Calculated properties

WC predicts that LiOsF$_{6}$ (No. 148) (remark: doubtful: it includes the strain energy of another functional's geometry) has a formation enthalpy of -2.13 eV per atom.